Computed values

With transition-state theory on r2SCAN+rVV10, we obtain for the reaction O-H* + Ru(tmm)(CO)3 → O-Ru(CO)3(tmm·H)* (Ru(tmm)(CO)3 = tricarbonyl(trimethylenemethane)ruthenium) at a full inhibitor layer of trimethoxy(propyl)silane (bound by Si(nPr)(OMe)3 + H* → SiC5H13O2* + CH4O; 1.8 per nm²) on TiN(111), with a full layer of O in the places of the next N, and H on one O in three (1.62 nm² cell, gas at 10 Pa) (remark: not checked against measurements; from a constrained structure, not a true saddle; the product can fall back, so it assumes a further step that takes 1 s; with estimated vibrations) a log10 of the net turnover frequency in s⁻¹ at 150 °C, neglecting competing reactions of -22.7, a log10 of the net turnover frequency in s⁻¹ at 250 °C, neglecting competing reactions of -21.0 and a log10 of the net turnover frequency in s⁻¹ at 350 °C, neglecting competing reactions of -19.8.
Calculations on the reaction O-[C4H12NSi]* + CoCp2 → O-Co(C5H5)* + [C4H12NSi]C5H5 (CoCp2 = bis(cyclopentadienyl)cobalt) at a full inhibitor layer of bis(dimethylamino)dimethylsilane (bound by SiMe2(NMe2)2 + H* → SiC4H12N* + C2H7N; 0.7 per nm²) on methylated amorphous SiO2 (a model of SiOCH), with 2.8 Si-CH3 and 1.4 OH per nm² (1.45 nm² cell, gas at 10 Pa) with transition-state theory on optB88-vdW//r2SCAN+rVV10 (remark: not checked against measurements; from a constrained structure, not a true saddle; one patch of a glass that a learned potential made; the final products' energy is unknown; the slab may have a lower form; with estimated vibrations) yield a log10 of the net turnover frequency in s⁻¹ at 150 °C, neglecting competing reactions of -43.9, a log10 of the net turnover frequency in s⁻¹ at 250 °C, neglecting competing reactions of -35.5 and a log10 of the net turnover frequency in s⁻¹ at 350 °C, neglecting competing reactions of -29.8.
Calculations on the reaction Ru(tmm)(CO)3 → C7H5O3Ru* + H* (by C-H scission; Ru(tmm)(CO)3 = tricarbonyl(trimethylenemethane)ruthenium) at a full inhibitor layer of ethanol (bound by EtOH → C2H5O* + ½ H2; 5.7 per nm²), less one molecule per cell, on bare Ru(0001) (1.57 nm² cell, gas at 10 Pa) with transition-state theory on optB88-vdW//r2SCAN+rVV10 (remark: not checked against measurements; no path to this product was searched; the inhibitors move aside, over an unknown barrier; with estimated vibrations) yield a log10 of the net turnover frequency in s⁻¹ at 150 °C, neglecting competing reactions of -5.3, a log10 of the net turnover frequency in s⁻¹ at 250 °C, neglecting competing reactions of -4.5 and a log10 of the net turnover frequency in s⁻¹ at 350 °C, neglecting competing reactions of -4.0.
Calculations on the reaction C4H12NSi* + H2O → C4H13NSi + OH* at a full inhibitor layer of bis(dimethylamino)dimethylsilane (bound by SiMe2(NMe2)2 → SiC4H12N* + C2H6N*; 1.3 per nm²) on clean (110) surface of tungsten (at a gas pressure of 10 Pa, in a 1.48 nm² simulation cell) with transition-state theory on rev-vdW-DF2//r2SCAN+rVV10 (remark: r2SCAN+rVV10 missed its lab check on layers' densities and losses; the adsorbed product is no minimum; the loss may only thin the layer; the products lie above the transition state; with estimated vibrations) yield a log10 of the net turnover frequency in s⁻¹ at 150 °C, neglecting competing reactions of -12.1, a log10 of the net turnover frequency in s⁻¹ at 250 °C, neglecting competing reactions of -5.9, a log10 of the net turnover frequency in s⁻¹ at 350 °C, neglecting competing reactions of -1.9 and a log10 of the net turnover frequency in s⁻¹ at 450 °C, neglecting competing reactions of 0.0.